Q: What does r²SCAN give for a neutral missing Ba atom (VBa) (14-fold site) in Ba3Al5 (space group P6_3/mmc, #194) (32-atom supercell, Al-rich conditions)?
A: The formation energy E_f is 1.44 eV.

Task: estimate the r2SCAN+SOC result for a Bi dopant on a Sn site (BiSn) in NbMoSn4 (space group I4/mcm, #140) (1 of 16 replaced) (remark: doubtful: it includes the strain energy of another functional's geometry).
Answer: substitutional energy 0.46 eV

Q: What does MS-PBEl give for neutral antisite Fe on the La sublattice (FeLa) in La2FeZnO6 (space group R-3, #148) (40 atoms/cell)?
A: The density of states within about 0.4 eV of the Fermi energy is 0.100 states/eV per atom, the spin polarization near E_F is -97.14 %, the net magnetic moment of the simulation cell (spin only) is 13 μ_B and the max. atomic spin moment m_s is 4.043 μ_B.

Task: estimate the HSE06 result for a Nb dopant on a Sc site (NbSc) (next to 4 In and 8 Sc) in Sc6InGa (space group P4/mmm, #123) (1 of 24 replaced).
Answer: substitutional energy 0.51 eV

Task: estimate the GGA-PBEsol result for a (100) slab of Co8Al (space group I4/mmm, #139) (11.1-Å-thick slab).
Answer: electron work function 4.50 eV

Q: What does r²SCAN give for TiV3N4 (space group Pm-3m, #221)?
A: The compression modulus is 325 GPa.

Task: estimate the HSE06 result for BaGe2As2 (space group P4_2mc, #105).
Answer: computed largest gap near E_F 0.705 eV and computed HOMO-LUMO gap 0.705 eV

Task: estimate the r2SCAN+SOC result for a neutral missing Pd atom (VPd) in MgPdGa (space group P-6m2, #187) (36 atoms/cell).
Answer: density of states within about 0.4 eV of the Fermi energy 0.324 states/eV per atom

Q: What does r2SCAN+rVV10 give for a (11-20) slab of NiAs-type CoSb (5.7-Å-thick slab) (remark: doubtful)?
A: The electron work function is 4.71 eV.

Q: What does GGA-PBEsol give for Mn substituting for Ru (site 2 of 2) in NbRu3 (space group I4/mmm) (1 in 24)?
A: The density of states within about 0.4 eV of the Fermi energy is 1.075 states/eV per atom, the spin polarization near E_F is -2.74 %, the net magnetic moment of the simulation cell (spin only) is 2.063 μ_B and the max. atomic spin moment m_s is 2.422 μ_B.

Task: estimate the GGA-PBEsol result for the (010) surface of FePt3Ni4 (space group Immm) (3.7 Å film).
Answer: total magnetic moment per atom 0.93 μ_B/atom

Q: What does r²SCAN give for the (100) surface of La2YNi2B2N3 (space group I4/mmm) (5.5 Å film) (remark: doubtful)?
A: The density of states within about 0.2 eV of the Fermi energy is 0.475 states/eV per atom.